Computed values

BaW₆O₁₈ (P6mm); r2SCAN+U; atomic volume 14.4 Å^3/atom
BiCoF₆ (P1̄); r2SCAN+U; average QTAIM atomic volume of Bi 17.4 Å^3; average QTAIM atomic volume of Co 7.2 Å^3; average QTAIM atomic volume of F 15.4 Å^3
Mg3FeRh4 (Pmmm); r2SCAN; relative change in magnetic moment per unit volumetric strain, (dM/M)/(dV/V) 0.55; K 143 GPa
CaMg9Pd3 (C2/m); r2SCAN; single-crystal elastic constant C11 120 GPa; single-crystal elastic constant C12 28.9 GPa; single-crystal elastic constant C13 31.5 GPa; single-crystal elastic constant C22 79.2 GPa; single-crystal elastic constant C23 53.3 GPa; single-crystal elastic constant C33 91.9 GPa
KLaPuBr₆ (P3̄1c); r2SCAN+U; energy separation between the spin-up and spin-down valence band maxima 4.01 eV; energy separation between the spin-up and spin-down conduction band minima 0.07 eV
Rb2MgH2F2 (I4/mmm); r2SCAN shifted to the HSE06 gap; lowest photon energy with direct absorption coefficient α_dir ≥ 1 μm⁻¹ 6.01 eV; calculated absorption onset relative to the band gap 1.45 eV; lowest photon energy with direct absorption coefficient α_dir ≥ 10 μm⁻¹ 6.54 eV; direct absorption coefficient at 589 nm 0.00 per μm; maximum theoretical PV efficiency for a 0.5-micrometer-thick absorber (direct absorption only) 0.0 %
Mg₄Pt₅Zn (P4/mmm); r2SCAN; shear modulus 69.0 GPa; Young's modulus 179 GPa; Poisson's ratio ν 0.30; density ρ 12.4 g cm⁻³; K 147 GPa; universal anisotropy index A^U 0.70
C₂₈H₃₀N₄O₄ (P1̄); r2SCAN+rVV10; m_e* at 8° from c 1.2 m_0; electron effective mass at 19° from the normal to the bc plane 5.0 m_0; electron effective mass at 19° from the b axis 17 m_0
Zr₄AsP₃ (R3̄m); r2SCAN; average QTAIM charge of Zr 1.73 e; average QTAIM charge of As -1.56 e; average QTAIM charge of P -1.78 e
Hf2RhAs (P21/m); r2SCAN; electric field gradient (EFG) V_zz at rhodium nuclei 7.23 ×10²¹ V/m²; Rh-site field-gradient asymmetry parameter 0.69; electric field gradient (EFG) V_zz at arsenic nuclei 2.33 ×10²¹ V/m²; As-site field-gradient asymmetry parameter 0.33; modulus of the arsenic nuclear quadrupole coupling e²Qq/h 17.5 MHz; frequency of the uppermost As NQR line 8.93 MHz
La₂Cd₂AsPO₂ (P4mm); r2SCAN; 2p-projected electron count per O site in the occupied bands 4.7; occupied O 2p band center relative to the valence band maximum -3.64 eV
PdInGa2 (Cmcm); r2SCAN; free-carrier plasma frequency 5.91 eV; square root of the mean-square Fermi velocity 10.0 ×10⁵ m/s; figure of merit ρ_0λ 14.6 ×10⁻¹⁶ Ω m²; lowest plasma frequency ω_p 5.54 eV; highest plasma frequency ω_p in any direction 6.51 eV; product of bulk resistivity and mean free path (ρ_0λ) along the optimal axis 12.1 ×10⁻¹⁶ Ω m²